Computed values

Task: estimate the r2SCAN with HSE06 band edges result for silver substituting for boron in c-boron phosphide (in the growth that favours it most, with chemical potentials relative to the elements of 0 eV for Ag and -0.89 eV for B) (remark: not converged with the cell's size; not checked against measurements).
Answer: formation energy with Fermi level at valence band top (charge +1) 4.08 eV, formation energy with Fermi level at valence band top (charge 0) 4.77 eV, formation energy with Fermi level at valence band top (charge -1) 5.99 eV, formation energy with Fermi level at valence band top (charge -2) 8.30 eV and formation energy with Fermi level in mid gap 4.77 eV

Task: estimate the hybrid DFT (HSE06) result for lithium substituting for aluminum in w-aluminum nitride (charge 0, spin 1, about Cs symmetry, nucleus: N with 4 Al at 1.89 Å, 2.9 Å from the atom with the most spin, mean of 5 alike).
Answer: isotropic ¹⁴N hyperfine coupling a 1.54 MHz, axial ¹⁴N hyperfine coupling b (A∥ = a + 2b) 1.29 MHz, quadrupole coupling eQVzz/h of ¹⁴N 0.22 MHz, field-gradient asymmetry η 0.35, net spin on the atom (in its Voronoi cell) 0.044 electrons and net s spin on the atom (in its PAW sphere) 0.002 electrons

Q: What does DFT (r2SCAN) give for Ni substituting for Ti at the (131) twin boundary in C54 TiSi2 (substituting for Ti 0.4 Å from the boundary plane, one solute atom per 0.73 nm², with a the shortest axis and c the longest) (remark: not checked against measurements)?
A: The segregation energy from a substitutional site in bulk TiSi2 (negative if bound) is 0.09 eV.

Q: What does CCSD(T)//ωB97X-D3(BJ) give for the gas-phase abstraction Cu(Me-amd) + H → Cu(CH3NC(CH2)NCH3) + H2 (Me-amd: N,N'-dimethylacetamidinate) (remark: the same calculation in ωB97M-V missed its lab check on transition metals' reaction enthalpies)?
A: The reaction enthalpy at 298 K is -31.9 kJ/mol.